Simulation summary

compound, symmetry, case, theory, DOS within ~0.4 eV of EF [states/eV per atom]
orthorhombic PtAgMg, Imma, -, LAK, 0.361
trigonal LaAl2Ge2, P-3m1, "neutral antisite germanium on the aluminum sublattice (GeAl), (0001)-oriented, in-plane biaxial strain of -1.5%, supercell size 45 atoms", DFT-r2SCAN, 0.342